First-principles data

Crystal; Case; Functional; Remark; Result
a-Al2O3 slab with 7.2 surface OH per nm²; (dimethylamino)dimethyl(octyl)silane adsorbed, 2.22 nm² cell; transition-state theory on ωB97M-V//r²SCAN+rVV10; "not checked against measurements; crowded by its periodic images; one patch of a glass that a learned potential made; the slab has a lower form"; "Arrhenius activation energy for molecular desorption (250 °C) 1.80 eV; log10 of the first-order rate constant for molecular desorption in s⁻¹ at 150 °C 1.2; log10 of the first-order rate constant for molecular desorption in s⁻¹ at 250 °C 5.3; log10 of the first-order rate constant for molecular desorption in s⁻¹ at 350 °C 8.0; log10 of the first-order rate constant for molecular desorption in s⁻¹ at 450 °C 10.0"
a-SiO2 slab with 4.1 surface OH per nm²; "bis(2,4-dimethylpentadienyl)ruthenium adsorbed on a full inhibitor layer of (dimethylamino)trimethylsilane (bound by SiMe3(NMe2) + H* → SiC3H9* + C2H7N; 2.8 per nm²), less one molecule per cell,, 1.45 nm² cell"; transition-state theory on ωB97M-V//r²SCAN+rVV10; "not checked against measurements; one patch of a glass that a learned potential made; the slab has a lower form; with estimated vibrations"; "Arrhenius activation energy for molecular desorption (250 °C) 0.74 eV; log10 of the first-order rate constant for molecular desorption in s⁻¹ at 150 °C 10.1; log10 of the first-order rate constant for molecular desorption in s⁻¹ at 250 °C 11.8; log10 of the first-order rate constant for molecular desorption in s⁻¹ at 350 °C 12.9"
amorphous Si3N4 with 4.3 NH2 and 4.3 NH per 100 Å² of surface; "HfCl4 adsorbed on a full inhibitor layer of methanesulfonic acid (bound by MeSO3H + NH2* → CH3SO3* + NH3; 3.4 per nm²), 1.16 nm² cell"; transition-state theory on rev-vdW-DF2//r²SCAN+rVV10; "not checked against measurements; one patch of a glass that a learned potential made; the slab has a lower form; with estimated vibrations"; "Arrhenius activation energy for molecular desorption (250 °C) 1.13 eV; log10 of the first-order rate constant for molecular desorption in s⁻¹ at 150 °C 4.3; log10 of the first-order rate constant for molecular desorption in s⁻¹ at 250 °C 6.9; log10 of the first-order rate constant for molecular desorption in s⁻¹ at 350 °C 8.6"
bare W(110) surface; "SiH3(NSi2H6) adsorbed on a full inhibitor layer of (dimethylamino)trimethylsilane (bound by SiMe3(NMe2) → SiC5H14N* + ½ H2; 2.0 per nm²), 1.48 nm² cell"; transition-state theory on r²SCAN+rVV10; "not checked against measurements; the inhibitors move aside, over an unknown barrier; with estimated vibrations"; "Arrhenius activation energy for molecular desorption (250 °C) 2.91 eV; log10 A (s⁻¹), molecular desorption, 250 °C 21.6; log10 of the first-order rate constant for molecular desorption in s⁻¹ at 150 °C -13.2; log10 of the first-order rate constant for molecular desorption in s⁻¹ at 250 °C -6.5; log10 of the first-order rate constant for molecular desorption in s⁻¹ at 350 °C -2.0"
bare Ru(0001) surface; benzotriazole adsorbed, 1.01 nm² cell; transition-state theory on rev-vdW-DF2//r²SCAN+rVV10; this method missed its lab check on desorption; "Arrhenius activation energy for molecular desorption (250 °C) 2.76 eV; log10 of the first-order rate constant for molecular desorption in s⁻¹ at 150 °C -13.5; log10 of the first-order rate constant for molecular desorption in s⁻¹ at 250 °C -7.2; log10 of the first-order rate constant for molecular desorption in s⁻¹ at 350 °C -3.0; log10 of the first-order rate constant for molecular desorption in s⁻¹ at 450 °C 0.1"
a-HfO2 slab with 6.7 surface OH per nm²; "(cyclopentadienyl)tris(dimethylamido)hafnium adsorbed on a full inhibitor layer of iodoethane (bound by EtI → C2H5* + I*; 1.7 per nm²), less one molecule per cell,, 1.19 nm² cell"; transition-state theory on ωB97M-V//r²SCAN+rVV10; "not checked against measurements; one patch of a glass that a learned potential made; with estimated vibrations"; "Arrhenius activation energy for molecular desorption (250 °C) 1.41 eV; log10 of the first-order rate constant for molecular desorption in s⁻¹ at 150 °C 2.3; log10 of the first-order rate constant for molecular desorption in s⁻¹ at 250 °C 5.5; log10 of the first-order rate constant for molecular desorption in s⁻¹ at 350 °C 7.7"